Crystal	Symmetry	Case	Functional	Remark	Result
BaPtSb	P-6m2	r2SCAN structure	r2SCAN+SOC + Boltzmann transport with a constant relaxation time	the same calculation in r2SCAN missed its lab check on Hall coefficients for a constant mean free path; without dispersion, so weakly bound layers or chains may lie too far apart; so anisotropic that a polycrystal's value can lie far from the mean	ordinary low-field Hall coefficient R_H for B ∥ a at 295 K (negative for electrons) 3.43 ×10⁻¹⁰ m³/C; normal Hall coefficient at 295 K in a weak magnetic field parallel to c (negative for n-type conduction) 6.67 ×10⁻¹⁰ m³/C; direction-averaged initial slope dρ_H/dB of the ordinary Hall resistivity at 295 K (negative if electron-like) 4.51 ×10⁻¹⁰ m³/C
low-density a-InGaZnO₄ (ρ = 5.53 g/cm³)	-	Zn atom (bonded to 4 O; 3.61 Å from the defect) at interstitial H (charge +1; as a hydroxyl; nearest metals Zn at 2.5 Å, In at 2.6 Å, In at 2.6 Å, In at 2.7 Å and Ga at 2.9 Å)	DFT (r2SCAN)	not checked against measurements; a learned potential made the glass; without the cell's charged background, about 0.2 eV higher per unit of positive charge; with the core hole its sign may differ	Zn 1s XPS binding energy shift (initial-state approximation) referenced to the mean of all Zn sites in the defect-free film 0.02 eV; Zn 1s binding energy shift in the initial-state approximation, relative to the same atom without the defect 0.04 eV
an isolated pair of neutral K and Ag atoms	-	lowest electronic state found, classical scattering by the repulsive part of the potential, Ag striking K at rest, by laboratory energy	scalar-relativistic r2SCAN	not checked against measurements	S_n at 376 eV 598 eV Å²; S_n at 1128 eV 1090 eV Å²; S_n at 3759 eV 1980 eV Å²; S_n at 11277 eV 2930 eV Å²
the gas-phase dissociative ionization e⁻ + Ta(NtBu)(NEt2) → Ta(NtBu) + NEt2⁺ (rearranged) + 2 e⁻	-	-	B2GP-PLYP-D3(BJ)//ωB97X-D3(BJ)	not checked against measurements	thermochemical reaction threshold ΔE(0 K) 8.95 eV
aqueous cleavage of the Si-O bond of Si(OH)3-OH by two HF	-	extra explicit H2O: 3, etchant: 1 mol/L, preassociated, mechanism: associative	B3LYP-D4/C-PCM	this method missed its lab check	Gibbs free energy at 25 °C of the upper point relative to the lower point (points taken from the ωB97M-V barrier) 58.1 kJ mol⁻¹
In/Sb co-substituted rutile TiO₂ (4 In and 4 Sb per 8 f.u., each replacing one Ti)	-	minimum-energy configuration among those sampled, fully optimized, P-421m symmetry, axes as in undistorted rutile, ordered a ≤ b	PBEsol on r2SCAN+rVV10 geometries	not checked against measurements	average Born effective charge of In along the a axis 3.25 e; average In Born charge Z* parallel to b 3.25 e; average c-axis Born charge of indium 3.98 e; average Born effective charge of Sb along the a axis 4.98 e; average Sb Born charge Z* parallel to b 4.98 e; average c-axis Born charge of antimony 4.84 e
clean W(110) surface	-	reaction [C6H13S]* + MoCl5 → Cl* + [C6H13S]MoCl4 at a full inhibitor layer of hexanethiol (bound by HexSH → C6H13S* + ½ H2; 6.1 per nm²), less one molecule per cell,, lateral cell area 1.48 nm², under 10 Pa of gas	transition-state theory on optB88-vdW//r2SCAN+rVV10	not checked against measurements; each molecule is taken to wait as the bound ion; from a constrained structure, not a true saddle; the adsorbed precursor is ionized, so this holds only at about one per cell; the reference layer relaxed to a lower form; the top may be a constrained point on the way into the layer; with estimated vibrations	log10 of the net rate per site in s⁻¹ at 250 °C, ignoring competing reactions -23.5; log10 of the net rate per site in s⁻¹ at 400 °C, ignoring competing reactions -13.6; log10 of the net rate per site in s⁻¹ at 550 °C, ignoring competing reactions -7.4
Si-for-W substitution in amorphous W₄N	-	arithmetic mean over sites	DFT (r2SCAN)	not checked against measurements; a learned potential made the glass	formation energy of the substitutional atom, bulk Si and W references -0.46 eV
the reaction MoO2I2(g) + 1/2 chd(g) → Mo(s) + 1/3 C6H6(g) + CO2(g) + 2 HI(g)	-	chd: 1,3-cyclohexadiene	ωB97M(2) with measured sublimation enthalpies	the same calculation in ωB97M-V missed its lab check	reaction enthalpy ΔH at T = 298 K 0.64 eV
gas-phase dissociative electron attachment e⁻ + RhCp(CO) → Rh(CO) + Cp⁻	-	-	PBE0-D3(BJ)//ωB97X-D3(BJ)	not checked against measurements; a ground state's spin is unsure	thermochemical reaction threshold ΔE(0 K) 1.18 eV
clean Ru(0001) surface	-	C atom (bonded to H, 2 C and Ru; one of 6 alike) of intact adsorbed RuCp2, areal coverage of 0.99 per square nanometer	r2SCAN ΔSCF on r2SCAN+rVV10 geometries	not checked against measurements; partly dissociated, with a bond stretched by over 18%; at best metastable, as a reacted form is lower	C 1s core-level shift relative to C bonded to H, 2 C and Ru in gas-phase RuCp2 (adsorbate-free surface's work function added) -0.40 eV; initial-state part of the C 1s shift (relative to C bonded to H, 2 C and Ru in gaseous RuCp2, after adding the adsorbate-free surface's work function) 1.97 eV; final-state (screening) part of the C 1s shift (relative to C bonded to H, 2 C and Ru in gaseous RuCp2, after adding the adsorbate-free surface's work function) -2.37 eV
non-crystalline In–Ga–Zn oxide with [In]:[Ga]:[Zn] = 1:1:4	-	O atom (bonded to 1 Ga and 3 Zn; 2.63 Å from the defect) at an O vacancy holding one H (charge -1; as H on metal; the missing O was bonded to 1 Ga and 3 Zn; nearest metals Ga at 1.7 Å, Zn at 2.0 Å, Zn at 2.5 Å, Zn at 2.6 Å and Zn at 3.3 Å)	HSE06 on r2SCAN geometries	such values missed their lab check; a learned potential made the glass; it may ionize in a larger cell; metals trap two of the electrons, and in HSE06 such forms are almost never as stable as charge +1; includes a lasting rearrangement of the glass	C_Q(¹⁷O) -3.05 MHz
a single Ru adatom on bare MgO(100)	-	-	r2SCAN+rVV10	this method missed its lab check on barriers; assumes that the spin changes freely along the path	E_d (hopping, easiest direction) 0.307 eV
otherwise uncovered silicon (001) surface with 2×1 periodicity	-	reaction Cl* + H* → HCl(g) (recombinative desorption) at neighbouring atoms of two dimers in one row (Si-Cl and Si-H), periodic surface cell, 2.36 nm²	r2SCAN+rVV10	this method missed its lab check on barriers; no saddle was found	activation energy E_a 2.80 eV
non-crystalline In–Ga–Zn oxide with [In]:[Ga]:[Zn] = 1:3:2	-	Ga atom (neighbours O at 1.80, 1.83, 1.87 and 1.91 Å; nearest metal Zn at 3.05 Å; 4.17 Å from the defect) at an O vacancy (charge +1; the missing O was bonded to 1 In, 1 Ga and 1 Zn; nearest metals Ga at 1.7 Å, Zn at 2.0 Å, In at 2.5 Å, Ga at 3.1 Å and In at 3.5 Å)	DFT (r2SCAN)	a learned potential made the glass; this form is never the stable one in HSE06	integrated s spin density within the atom's PAW sphere 0.003 electrons; p contribution to the atom's net spin in its projector augmented-wave (PAW) sphere 0.005 electrons; on-site d spin population (PAW sphere) 0.002 electrons
molybdenite (molybdenum disulfide)	P6₃/mmc	O at the S position paired with Cl at the S position, 2H polytype, at the measured lattice, charge +1, atom: Cl with 3 Mo at 2.48 Å, 1 O at 2.74 Å and 6 S at 3.18 Å, part of the defect	DFT (r2SCAN)	-	ground-state partial charge on chlorine from Bader analysis -0.48 e
isolated slab with 12 metal-atom layers built from bulk ferroelectric Pca21 Hf₀.₅Zr₀.₅O₂ in the (011) orientation	-	polar axis: c, ordering: alternate Hf/Zr planes, positive face: F⁻ added, negative face: O → F, count on each face: 1 per 37 Å² cell	r2SCAN+rVV10	not checked against measurements	mean bond length of F bound to 1 cation (at the polarization's positive face) 1.91 Å; mean Bader charge of F bound to 1 cation (at the polarization's positive face) -0.69 e; average metal–oxygen bond distance for O bonded to 2 cations at the positively poled surface 1.98 angstrom; average Bader charge of 2-fold coordinated O on the positive polar surface -1.25 e; average metal–oxygen bond distance for O bonded to 3 cations at the positively poled surface 2.10 angstrom; average Bader charge of 3-fold coordinated O on the positive polar surface -1.29 e
gas-phase dissociation BMe(NH2) → BMe + NH2	-	-	r2SCAN-D4//ωB97X-D3(BJ)	not checked against measurements	bond dissociation energy at 0 K 4.84 eV
Σ17 (410)[001] symmetric tilt grain boundary in rutile SnO2	-	-	DFT (r2SCAN)	not checked against measurements; a lower structure may exist; may depend on the cell's size	excess energy of the grain boundary per unit area 1.621 J/m²; grain boundary expansion (excess volume per unit area) 0.31 angstrom
aluminum at the Σ9 (221)[1-10] symmetric tilt grain boundary in fcc rhodium	-	solute on the Rh site 3.6 Å away from the interface plane, boundary area of 0.87 nm² per solute atom	DFT (r2SCAN)	this method missed its lab check	dopant or impurity segregation energy, bulk Rh substitutional site as zero (negative if trapped) -0.09 eV
[VO₂Cl(H₂O)₃] in aqueous solution	-	distorted octahedral, S = 0	ωB97M-V/SMD//B3LYP-D4 with no outer waters	-	partial charge on V from IAO population analysis 1.31 e; intrinsic atomic orbital (IAO) partial charge of the Cl ligand -0.55 e; mean IAO fragment charge per aquo ligand 0.13 e; average partial charge on an oxo oxygen atom from intrinsic atomic orbital analysis -0.58 e; most positive H atomic charge (IAO) 0.443 e
isolated neutral Si–Ti diatomic system	-	state: lowest found, energy reference: free atoms	scalar-relativistic ωB97M-V	not checked against measurements	interatomic potential energy U(r) at r = 0.15 Å 10704.9 eV; interatomic potential energy U(r) at r = 0.2 Å 6125.4 eV; interatomic potential energy U(r) at r = 0.25 Å 3881.6 eV; interatomic potential energy U(r) at r = 0.3 Å 2663.6 eV; interatomic potential energy U(r) at r = 0.35 Å 1828.6 eV; interatomic potential energy U(r) at r = 0.4 Å 1280.5 eV
hydrolytic Si–O bond cleavage in the hafnium silicate cluster Si(OH)₃-OHf(OH)₃ with aqueous H₃O⁺ as the acid	-	microsolvated by 3 extra waters, 1 mol/L etchant, associative route	ωB97M-V/C-PCM//B3LYP-D4	this method missed its lab check; includes the metal's uptake of water; the metal may hold too few waters; forms with a further bridge, which can be much lower, were left out	Gibbs energy ΔG of the post-reactive complex relative to the reactants at infinite separation (25 °C) -59.3 kJ mol⁻¹
gaseous IrOI2⁻	-	triplet, anion of: diiodooxoiridium	ωB97X-D3(BJ)	-	harmonic wavenumber of normal mode 1 of 6 in order of increasing frequency 54 cm⁻¹; harmonic wavenumber of normal mode 2 of 6 in order of increasing frequency 80 cm⁻¹; harmonic wavenumber of normal mode 3 of 6 in order of increasing frequency 97 cm⁻¹; harmonic wavenumber of normal mode 4 of 6 in order of increasing frequency 165 cm⁻¹; harmonic wavenumber of normal mode 5 of 6 in order of increasing frequency 206 cm⁻¹; harmonic wavenumber of normal mode 6 of 6 in order of increasing frequency 979 cm⁻¹